Calculated properties

At the rev-vdW-DF2 level, BF* + H* → HF* + B* on Pt(111) (remark: not checked against measurements) shows a ΔE$_{rxn}$ (species adsorbed separately) of 2.22 eV.
At the HSE06 hybrid DFT level, interstitial O in monoclinic ZrO2 in P21/c (net spin 1 μB at charge +1 and 0 μB at charge 0) (remark: one charge is never the lowest (negative U)) shows a ΔQ (+1/0) of 5.63 amu^½ Å and a largest atomic displacement between the +1 and 0 charge states of 0.85 Å.
According to RPBE on r2SCAN geometries, one impact of a neutral 25 eV He atom on clean (100)-oriented tungsten surface (normal incidence, aim line 1.81 Å off one topmost W and 1.89 Å off a second topmost W, 0 K) (remark: not checked against measurements; one trajectory, not a mean) has a reaction energy for initial slab + free projectile → relaxed slab + outgoing species at rest of 1.29 eV.
According to DFT (PBEsol), the band of the bend of OH bonded to Si (mixed with the Si-O stretch of OH bonded to Si; motion of the slab's own bonds; the lower in wavenumber of 2 such; 4 modes per cell) at the reacting site after the step O-H* + HfCp2Cl2 → O-Hf(C5H5)2Cl* + HCl on α-cristobalite SiO$_2$(101) surface with 4.9 single silanol groups per nm² (1.6 nm² supercell) (remark: not checked against measurements; the product may have lower forms) has an infrared intensity per cell for polarization perpendicular to the surface of 130 km/mol.
According to ωB97M-V//r2SCAN+rVV10, the reaction O-AlCl2* + H2O → O-AlCl(OH)* + HCl (co-reactant's ligand exchange; following O-H* + AlCl3 → O-AlCl2* + HCl; the grafted Al is bonded to one O and one OH of the surface) on hydroxylated (0001) slab of hexagonal La$_2$O$_3$ bearing 10.0 OH per square nanometer of surface (surface cell area 1.20 nm²) (remark: r2SCAN+rVV10 missed its lab check on barriers; other bonds change too; the barrier may be largely the molecule's release from another site; the products lie above the transition state; the saddle covers only part of the step; the saddle may be that of another motion) has an E$_a$ from the adsorbed state of 0.90 eV, an E$_{TS}$ relative to separated reactants of 0.08 eV and an overall activation energy, largest rise from any state to a later one, with desorption included of 1.86 eV.
According to HSE06-D3(BJ)//r2SCAN+rVV10, the reaction H2O(g) → OH* + H* (dissociative adsorption; OH goes to the Ge adatom and H to the Ge rest atom) at an adatom and the nearest rest atom (bare Ge and bare Ge) on adatom-reconstructed clean Ge(111)-2×2 (surface cell area 1.66 nm²) (remark: r2SCAN+rVV10 missed its lab check on barriers) has an E$_a$ from the adsorbed state of 0.75 eV, an E$_{TS}$ relative to separated reactants of 0.47 eV and an energy barrier of the reverse step of 1.22 eV.
At the r2SCAN meta-GGA level, a Ga atom (bonded to 5 O at 1.79 to 2.28 Å) in amorphous gallium-zinc oxide (5:1 Ga:Zn) (pristine structure from quench run 5) (remark: such values missed their lab check; a learned potential made the glass) shows a gallium-71 quadrupolar coupling C_Q of -18.9 MHz and an asymmetry parameter η of the electric field gradient tensor of 0.37.
According to DFT (PBEsol), perovskite-phase SrTiO$_3$ with Nd occupying 3 of the Sr sites and Al occupying 3 of the Ti sites in 8 formula units (single SQS cell clamped at its stress-free shape and volume, P1 space group, pseudocubic setting with a ≤ b ≤ c, one domain, T = 0 K) (remark: the same calculation in r2SCAN+rVV10 missed its lab check; the cell is polar, so this may be a frozen ferroelectric's response; omits the quantum motion that keeps real SrTiO3 non-polar) has a large-signal ε$_r$ (E ∥ b, ±1 MV/cm) of 110, a polarisation response to a 1 MV/cm field along b, in the less polarisable sense of 8.53 μC cm⁻², a volumetric capacitive energy density at 1 MV cm⁻¹ along b, for the field sign giving the smaller induced polarization of 3.70 J/cm³, a ΔP$_b$ from 0 to 1 MV/cm (E ∥ b, softer sense) of 10.70 μC cm⁻² and an energy storage density at 1 MV/cm along b, in the softer direction of 4.63 J/cm³.
According to RPBE//rev-vdW-DF2, Ni(tmeda)Cl2 adsorbed on Al/Ni-terminated NiAl(110) precovered with 5.5 C2H5 per nm² (1.64 nm² cell, tmeda: tetramethylethylenediamine) (remark: the same calculation in rev-vdW-DF2 missed its lab check on clean surfaces; the layer has a lower arrangement that the search missed; the search may have missed a lower arrangement of the layer; may be bound too weakly, as this method favours another spin) has an adsorption energy E$_{ads}$ (negative = bound) of 1.48 eV and a change in adsorption energy relative to the clean surface (positive = weaker binding) of 1.56 eV.
According to DFT (PBEsol), a (50$\bar{5}$1) twin boundary in TaN with the WC structure (remark: not checked against measurements; a lower structure may exist) has an E$_{GB}$ of 2.631 J/m^2.
According to r2SCAN+rVV10//rev-vdW-DF2, the reaction Ir(C2H4)2(Cp)* + O* → Ir(cyclo[CCHCHCHCH])(C2H4)2* + OH* on Ir(100) (remark: this method puts whole depositions too far uphill; an adsorbate's ring lies on the surface, and has nearly left its metal) has a ΔE$_{rxn}$ (species adsorbed separately) of -3.83 eV.
According to PBE0-D3(BJ)/SMD//B3LYP-D4, the oxidation of the Si–H bond in the silicon cluster model SiH(SiH$_3$)F–H by peracetic acid in water (multistep oxidation in 1 M etchant with 3 extra explicit solvent waters) (remark: this method missed its lab check; the change with temperature is unreliable) has a log10(k$_{Eyring}$/s⁻¹) per bond at 80 °C with 1 mol/L etchant of 1.3.
According to r2SCAN on HSE06 geometries, $\mathrm{Ca_{Hf}}$–$\mathrm{F_{O}}$ in baddeleyite-type HfO$_2$ (charge 0, spin 1/2, on the O site with 3 Hf at a mean 2.08 Å, about C1 symmetry, nucleus: Hf with 7 O at 2.04 to 2.24 Å, 3.19 Å from the atom with the most spin) (remark: this charge is never the stable one) has a Voronoi spin population of the atom of -0.003 electrons.
According to rev-vdW-DF2//r2SCAN+rVV10, the etch reaction ZrF4(s) + 4 HNMe2(g) → Zr(NMe2)4(g) + 4 HF(g) of ZrF$_4$ (bulk) in C2/c (remark: only r2SCAN+rVV10 has a lab check's verdict) has an overall reaction energy per atom removed of 6.59 eV.
According to HSE06 on r2SCAN geometries, a Zn atom (bonded to 4 O; to 6 O without the defect; 3.34 Å from the defect) at interstitial H (charge -1; as a hydroxyl; nearest metals Zn at 2.3 Å, Zn at 2.4 Å, Ga at 2.6 Å, Zn at 2.9 Å and Ga at 2.9 Å) in amorphous gallium-zinc oxide (1:1 Ga:Zn) (remark: such values missed their lab check; a learned potential made the glass; metals trap two of the electrons; includes a lasting rearrangement of the glass) has a C_Q (e²qQ/h) of ⁶⁷Zn of -15.0 MHz.
At the r2SCAN on rescaled PBEsol geometries level, a self-supporting film (orientation (0001), thickness 1.19 nm) of hexagonal Co in P6$_3$/mmc (6 layers of atoms, upper face decorated with ordered fluorine adatoms (9.6 nm⁻²), J ∥ [11$\bar{2}$0], T = 300 K) (remark: not checked against measurements) shows a ballistic conductance per unit width for a Fermi level shift of -0.2 eV of 12.9 G₀/nm, a ballistic conductance per unit width for a Fermi level shift of -0.1 eV of 12.6 G₀/nm, a ballistic conductance per unit width for a Fermi level shift of +0.1 eV of 13.3 G₀/nm and a ballistic conductance per unit width for a Fermi level shift of +0.2 eV of 13.9 G₀/nm.
According to r2SCAN meta-GGA, a Ga atom (bonded to 5 O at 1.86 to 2.03 Å) in amorphous indium-gallium oxide (1:5 In:Ga) (pristine structure from quench run 8) (remark: such values missed their lab check; a learned potential made the glass; the sign means little, as η is near 1) has a gallium-71 quadrupolar coupling C_Q of 11.5 MHz and an asymmetry parameter η of the electric field gradient tensor of 0.95.
According to PBE0-D3(BJ) on r2SCAN+rVV10 geometries, the reaction Ga-O + H2O → Ga-OH + H-O of one molecule with one Ga-O bond in InGaZnO$_4$ (amorphous) (at one 1.84 Å bond picked for a low transition state and for a low product, with the attacked Ga bonded to 4 O, and the leaving O to 2 Ga and 1 Zn at angles of 111° and 123° to the bond) (remark: the same calculation in r2SCAN+rVV10 missed its lab check on reaction energies; a learned potential made the glass; other bonds change too; the search is unsure in glasses with a metal; the molecule splits at another bond first; the attacked bond doesn't fully break) has a ΔE$_r$ with respect to the isolated gas molecule and the empty glass host (exothermic if < 0) of -0.57 eV.
At the LAK on r2SCAN geometries level, a Ga atom (bonded to 4 O; 2.46 Å from the defect) at interstitial H (charge +1; as a hydroxyl; nearest metals Ga at 2.5 Å, Zn at 2.5 Å, Zn at 2.6 Å, In at 2.8 Å and Ga at 3.0 Å) in a-InGaZnO (In:Ga:Zn = 1:2:1) (remark: such values missed their lab check; a learned potential made the glass) shows a gallium-71 quadrupolar coupling C_Q of 17.5 MHz.
At the r2SCAN meta-GGA level, the 12 Zn atoms in a-InGaZnO (In:Ga:Zn = 3:2:1) (pristine structure from quench run 5) (remark: such values missed their lab check; a learned potential made the glass) shows a mean absolute ⁶⁷Zn NQCC (C_Q) over all Zn nuclei of 20.1 MHz, an average absolute nuclear quadrupole coupling constant (C_Q) of ⁶⁷Zn for the 6 sites with 4-fold oxygen coordination of 22.3 MHz and an average absolute nuclear quadrupole coupling constant (C_Q) of ⁶⁷Zn for the 5 sites with 5-fold oxygen coordination of 17.4 MHz.
At the HSE06//r2SCAN+rVV10 level, the removal of one surface atom as SiH(g) on 4H-SiC(000$\bar{1}$) surface with every top C atom bearing one H, once 4.1 H/nm² have been adsorbed (surface unit cell of 0.98 nm²) (remark: not checked against measurements; a rebuilt layer, which a real surface needn't reach; an upper bound; on the hexagonally stacked one of this polytype's two terraces) shows an E$_{removal}$ (easiest site found, any ligands from the surface) of 9.16 eV.
According to ωB97M-V//r2SCAN+rVV10, the reaction H2O(g) → OH* + H* (dissociative adsorption; OH goes to the In atom and H to the N atom) at two bonded surface atoms (bare In and bare N) on bare InN(11$\bar{2}$0) (surface cell area 1.40 nm²) (remark: r2SCAN+rVV10 missed its lab check on barriers; a higher saddle may lie on the way) has an E$_a$ from the adsorbed state of 1.00 eV, an E$_{TS}$ relative to separated reactants of -0.41 eV and an energy barrier of the reverse step of 1.28 eV.
According to r2SCAN meta-GGA, an O atom (bonded to 2 In and 1 Ga; 3.11 Å from the defect) at an O vacancy (charge +2; the missing O was bonded to 2 In and 2 Ga; nearest metals Ga at 2.1 Å, In at 2.3 Å, Ga at 2.4 Å, In at 2.7 Å and Ga at 3.3 Å) in a-InGaZnO (In:Ga:Zn = 2:3:1) (remark: such values missed their lab check; a learned potential made the glass) has a ¹⁷O C_Q of -4.50 MHz and an asymmetry parameter η of the electric field gradient tensor of 0.75.
At the PBEsol on r2SCAN geometries level, an extra Pb atom in organosilicate glass (SiCOH) with CH2 as a quarter of its bridges (mean over cells' lowest sites) (remark: not checked against measurements; the glass is a bond-switching model) shows an ε(1+/2+) − E$_v$ of 1.62 eV and an ε(0/1+) − E$_v$ of 2.19 eV.
At the r2SCAN+rVV10 level, a shorted capacitor of tetragonal (P4mm) PbZr0.5Ti0.5O3 (001) between Ru(0001) electrodes (11 cation planes thick, ending in PbO, ordered alloy, hcp Ru strained to fit the film, single domain) (remark: this method missed its lab check; an interface reacted; includes any change in the interface's bonding) shows a Δφ$_{Bn}$ on switching P from pointing toward the electrode to pointing away from it of -0.66 eV and an effective screening length of the metal–ferroelectric interface of -0.031 Å.
According to HSE06 hybrid DFT, the O interstitial near the SiO$_2$/4H-SiC(11$\bar{2}$0) interface (d = 7.4 Å into 4H-SiC (interface 2), q = +2: 1 C + 2 Si bonded, q = -2: 4 Si bonded) (remark: one site in one model) has an integrated spin density in charge state +1 of 1 μ_B, a closest-neighbor bond length of the O atom, to C, charge state +1 of 1.377 Å, an IAO charge on the oxygen atom (q = +1) of -0.55 e and a peak single-atom spin from Hirshfeld population analysis, on C, in the +1 charge state of 0.54 μ_B.
At the rev-vdW-DF2 level, a 3-layer stack of GaSe in AbbA BccB CbbC stacking (sites lettered from the bottom, anions in capitals) (remark: not checked against measurements; sensitive to the choice of valence shells) shows an areal binding energy per interlayer interface of 15.55 meV/Å².
At the optB86b-vdW on r2SCAN geometries level, Be on Mo's site in Mo2C in Pbcn (remark: not checked against measurements) shows a solution energy of Be relative to bulk Be and bulk Mo of 1.29 eV.
According to optB88-vdW//rev-vdW-DF2, the reaction ZrCp2Cl* → ZrCpCl* + (Cp)* on Al-terminated D023-ZrAl3(110) (remark: this method puts whole depositions too far uphill) has a ΔE$_{rxn}$ (species adsorbed separately) of -0.16 eV.
At the RPBE//rev-vdW-DF2 level, the reaction H2* → 2 H* on Al-terminated θ-CuAl2(001) precovered with 21.9 H per nm² (1.46 nm² surface supercell) (remark: a stray imaginary mode, so a lower structure may lie near; the surface itself rearranges; the layer rearranges into a higher form than its reference, and a lower one may exist) shows an E$_{TS}$ − E$_{IS}$, with the adsorbed reactant as initial state of 1.63 eV.
At the RPBE//rev-vdW-DF2 level, the reaction Ni(CH2CHCH2)(Cp)* → Ni(CH2CHCH2)* + (Cp)* on Ni-terminated δ-Ni2Si(100) (axes b < a < c) (remark: an adsorbate's ring lies on the surface, and has nearly left its metal; the saddle has no imaginary mode on a rigid slab) shows an E$_{TS}$ − E$_{IS}$, with the adsorbed reactant as initial state of 0.19 eV.
According to optB88-vdW//rev-vdW-DF2, MoCl$_5$* + Si* → MoCl$_4$* + SiCl* on Mo(321) (5.4 Si/nm² precoverage) (1.11 nm² surface supercell) (remark: the same calculation in rev-vdW-DF2 missed its lab check on clean surfaces' barriers; the clean surface was searched harder than the layer; the clean surface's value is doubtful; the top lies below the separated reactants or products) has a change in transition-state energy from the clean surface, with both energies relative to the gas of 1.74 eV.